DFT results

Within DFT (r2SCAN), C on O's site next to C on O's site in α-quartz SiO2 (P3221) (charge -1, C1 symmetry, local vibrational mode: the highest of 2, shared by the defect's C and C, in a phonon gap) is found to have a proportion of the vibrational mode's kinetic energy carried by one atom of the defect's carbon pair of 0.46, a modal KE fraction on the other defect C of 0.20, a fraction of the mode's kinetic energy on a nearby O atom of 0.07, a kinetic energy distribution (KED) fraction for one silicon atom 1.80 Å from the defect's carbon of 0.06, a kinetic energy distribution (KED) fraction for one silicon atom 1.82 Å from the defect's carbon of 0.04 and a polar angle θ of the displacement relative to c (one C of the two in the defect) of 56 °.
Within DFT (r2SCAN), the H_i-C_Si associate in silicon (charge -1, C3v symmetry, local vibrational mode: the 4th highest of 4) is found to have a fractional contribution of the defect's carbon atom to the kinetic energy of the mode of 0.45, a higher of the kinetic energy distribution (KED) fractions for the 2 silicon atoms 1.95 Å from the defect's carbon of 0.11, a kinetic energy distribution (KED) fraction for one silicon atom 1.96 Å from the defect's carbon of 0.10, a mode KE fraction on one Si at 1.95 Å from defect C (lower of 2 values) of 0.10, a fractional contribution of the defect's hydrogen atom to the kinetic energy of the mode of 0.04 and an angular deviation from ⟨111⟩ of the motion of the carbon atom in the defect of 3 °.
The Mg_Si-C_Si associate in β-silicon nitride (P63/m, hexagonal) (charge -2, C1 symmetry, local vibrational mode: the highest of 3 found about its light atoms, mainly a stretch of N-C) was studied in DFT (r2SCAN) (remark: further local modes may be missing), where its fractional contribution of the defect's carbon atom to the kinetic energy of the mode equals 0.58, its normalized kinetic energy distribution (KED) weight in the mode for a neighboring N atom 1.32 Å away from the defect's C equals 0.36 and its tilt of the defect C atom's oscillation direction away from the c-axis equals 35 °.
Within DFT (r2SCAN), the H_i-Mg_Hf associate in m-hafnium oxide (charge -1, C1 symmetry, local vibrational mode: the 3rd highest of 3, a bend or wag of H across its bond to O) (remark: may lie within the host's longitudinal optical band) is found to have a fractional contribution of the defect's hydrogen atom to the kinetic energy of the mode of 0.48, a normalised kinetic energy distribution (KED) weight of the O atom contributing more to the mode out of 2 nearby of 0.21, a fraction of the mode's kinetic energy on a nearby O atom (smaller contribution of 2 such atoms) of 0.10 and a normalized kinetic energy distribution (KED) weight in the mode for a neighboring O atom 0.99 Å away from the defect's H of 0.06.
Within DFT (r2SCAN), the N_i-H_i associate in gallium nitride (charge 0, C1 symmetry, local vibrational mode: the highest of 8, mainly a stretch of N-H) is found to have a fractional contribution of the defect's hydrogen atom to the kinetic energy of the mode of 0.94, a normalized kinetic energy distribution (KED) weight in the mode for a neighboring N atom 1.02 Å away from the defect's H of 0.06 and a tilt of the defect H atom's oscillation direction away from the c-axis of 85 °.
The V_C-B_Si associate in 4H-silicon carbide (4H polytype, charge +1, C3v symmetry, local vibrational mode: the only one, mostly of atoms other than the defect's B, 2-fold degenerate, in a phonon gap) was studied in DFT (r2SCAN), where its largest single-atom fractional contribution to the mode kinetic energy among the 3 C neighbors 1.64 Å away from the B of the defect equals 0.15, its 2nd highest kinetic energy distribution (KED) fraction among the 3 carbon atoms 1.64 Å from the defect's boron equals 0.14, its kinetic energy fraction of the mode localised on the 3rd largest contributor of the 3 C neighbours at 1.64 Å from the defect B equals 0.14, its fractional contribution of the defect's boron atom to the kinetic energy of the mode equals 0.06, its squared amplitude of the normalised mass-weighted eigenvector on a nearby C atom (highest value among 4 such atoms) equals 0.04 and its mode kinetic energy fraction on the 2nd-largest contributor of 4 nearby C atoms equals 0.04.